First-principles data

## one Se atom on free-standing graphene with a four-atom hole (one C and its three neighbours)
transition-state theory on r²SCAN+rVV10 results
remark: not checked against measurements; bonds of the sheet break open; a lower site may be missing; only between two bound sites, not for getting free; rough, by a factor of ten or more; no tunnelling
common logarithm of the rate per second of passage over the barrier through the sheet, from where it lands, at 25 °C: 5.6
lg A for crossing the sheet from the landing state, 25 °C, A in s⁻¹: 12.4
common logarithm of the rate per second of passage over the barrier through the sheet, from where it lands, at 400 °C: 9.4
lg A for crossing the sheet from the landing state, 400 °C, A in s⁻¹: 12.4

## Ti(CH3CH(CH3)O)4 adsorbed on Si-terminated C54-TiSi2(111) precovered with 7.7 CH3 per nm², A = 1.82 nm²
r²SCAN+rVV10//rev-vdW-DF2 results
remark: the same calculation in rev-vdW-DF2 missed its lab check on clean surfaces; the surface itself rearranges; an adsorbed state may be short-lived; the clean surface was searched harder than the layer; it binds differently on the clean surface
change in E<sub>ads</sub> with respect to the pristine surface (positive = less strongly bound): 1.20 eV

## amorphous In-Ga-Zn-O (In:Ga:Zn = 10:1:1), H on metal at interstitial H (charge -1)
LAK on r²SCAN geometries results
remark: such values missed their lab check, which had only other elements; a learned potential made the glass; some sites aren't minima in HSE06; some sites include a lasting rearrangement of the glass; most sites probably have a lower form
⟨abs(C_Q)⟩ of ²H over 3 sites bonded to 1 In and 1 Zn: 0.052 MHz

## gas-phase ligand-exchange reaction TiF<sub>4</sub> + GeH<sub>4</sub> → TiHF<sub>3</sub> + GeH<sub>3</sub>F
ωB97X-D3(BJ) results
distance between the newly bonded Ti and H atoms in the first product: 1.67 Å
first-product Mayer bond order for the newly created Ti–H bond: 0.97
Hirshfeld charge of Ti in the first product: 0.75 e
distance between the newly bonded Ge and F atoms in the second product: 1.75 Å
Mayer's bond order for the new germanium-fluorine bond in the second-listed product: 0.92
Hirshfeld atomic charge of Ge in the second reaction product: 0.41 e

## gaseous Ru(OOH)Cl3
r²SCAN-D4//ωB97X-D3(BJ) results
spin-splitting energy E(S = 1) − E(S = 0): 4.4 kJ mol⁻¹

## first intermediate in the aqueous cleavage of the Si-N bond of Si(OH)<sub>3</sub>-N(CH<sub>3</sub>)SiH<sub>3</sub> (a cluster model of SiCN) by F⁻, 3 further explicit waters, etchant at 1 mol/L, associative path; at this point: adduct
B3LYP-D4/C-PCM results
Si-N bond distance (bond to the leaving group): 1.763 Å
Si–F bond distance (new bond): 1.743 Å
∠(new bond, bond to LG): 93 deg

## IrF<sub>6</sub>_ad on the IrAl(110) facet terminated by both Al and Ir in the presence of 3.9 preadsorbed aluminum atoms per nm², A = 1.02 nm²
rev-vdW-DF2 results
remark: an adsorbed state may be short-lived; it may split as it lands
Bader charge on the adsorbate (net): -2.78 e
work function change upon adsorption, ΔΦ: 1.77 eV
highest harmonic vibrational frequency of the adsorbate: 619 cm⁻¹

## amorphous In-Ga-Zn oxide (In:Ga:Zn = 1:4:1), Ga atom (bonded to 4 O; 3.77 Å from the defect) at an O vacancy holding one H (charge -1; as H on metal; the missing O was bonded to 2 Ga and 1 Zn; nearest metals Zn at 1.6 Å, Ga at 1.7 Å, Ga at 1.9 Å, Ga at 3.2 Å and Ga at 3.2 Å)
LAK on r²SCAN geometries results
remark: such values missed their lab check; a learned potential made the glass; metals trap two of the electrons, and in HSE06 such forms are almost never as stable as charge +1
NQCC C_Q for Ga-71: 19.1 MHz